scission of surface-bound CH2C(O)CHCO into surface-bound CH2C(CH)O and CO on Ru(0001) was studied in rev-vdW-DF2, where its C-C distance in the transition state (breaking bond) equals 1.64 Å, its magnitude of the transition state's imaginary frequency (rigid slab) equals 149 cm-1, its net Bader charge on the adsorbate in the transition state equals -0.90 e and its zero-point correction to the forward barrier equals -0.08 eV.